Calculated properties

Within DFT (r2SCAN), tetragonal Pd4CuAl3 in P4/mmm is found to have a formation energy per atom of -0.76 eV/atom.
rhombohedral ordered Mg0.4Zn0.6S0.2Te0.8 in R3m was studied in DFT (r2SCAN), where its formation energy per atom equals -0.85 eV/atom.
orthorhombic ScRu2RhB2 in Cmmm was studied in BLYP, where its formation energy per atom equals -0.49 eV/atom.
Within hybrid DFT (HSE06), hexagonal RuNiP in P-62m (remark: doubtful: it includes the strain energy of another functional's geometry) is found to have a formation energy per atom of -0.58 eV/atom.
rhombohedral RuPt2Al4 in R-3m (+1% strain applied along the [0001] axis) was studied in DFT-PBEsol (remark: without LO-TO splitting), where its highest phonon wavenumber at q = 0 (without LO–TO splitting) equals 350 cm^-1.
rhombohedral Cs3Ga3Sb2AsH3 in R3 was studied in DFT-PBEsol, where its theoretical E_gap equals 0.74 eV.
trigonal Sc3Rh2 in P-3m1 was studied in DFT (r2SCAN), where its near-Fermi-level density of states (DOS, window half-width ≈ 0.2 eV) equals 0.676 states/eV per atom, its polarization-averaged intraband plasma energy equals 3.775 eV, its ħω_p,ab equals 3.301 eV, its c-axis unscreened plasma energy equals 4.579 eV, its orientation-averaged ρλ product equals 15.05 10⁻¹⁶ Ω m² and its ρλ perpendicular to the c-axis equals 20.13 10⁻¹⁶ Ω m².
rhombohedral CaMnF6 in R-3 (+0.5% equibiaxial strain in (0001)) was studied in hybrid DFT (HSE06), where its lowest q = 0 optical phonon frequency ν_opt (minus sign if imaginary) equals 53.41 cm^-1.